Computed values

Formula	System	Method	Remark	non-dissociative adsorption energy (negative if bound) [eV]
(-111) facet of monoclinic HfO2 bearing 2.3 terminal and 6.9 bridging chlorine atoms per square nanometer	tetrakis(ethylmethylamido)hafnium adsorbed, 1.31 nm² cell	HSE06-D3(BJ)//r2SCAN+rVV10	not checked against measurements; includes the strain of a crowded layer	-1.01
amorphous SiO2 with a methylated surface, used as a model of SiOCH, having 2.8 Si-CH3 and 1.4 OH per square nanometer	hydridodimethylaluminium adsorbed on a full inhibitor layer of (dimethylamino)trimethylsilane (bound by SiMe3(NMe2) + H* → SiC3H9* + C2H7N; 0.7 per nm²), 1.45 nm² cell	ωB97M-V//r2SCAN+rVV10	not checked against measurements; one patch of a glass that a learned potential made; the slab may have a lower form	-0.91
bare TiN(100) surface	tricarbonyl(cycloheptatriene)molybdenum adsorbed on a full inhibitor layer of pyridine (bound by pyridine → C5H4N* + ½ H2; 4.5 per nm²), less one molecule per cell,, 1.78 nm² cell	rev-vdW-DF2//r2SCAN+rVV10	not checked against measurements; its electronic state is in doubt	-0.51
bare Ru(0001)	trihydrido(trimethylamine)aluminium adsorbed on a full inhibitor layer of (dimethylamino)trimethylsilane (bound by SiMe3(NMe2) → SiC5H14N* + ½ H2; 1.9 per nm²), less one molecule per cell,, 1.57 nm² cell	optB88-vdW//r2SCAN+rVV10	not checked against measurements	-3.42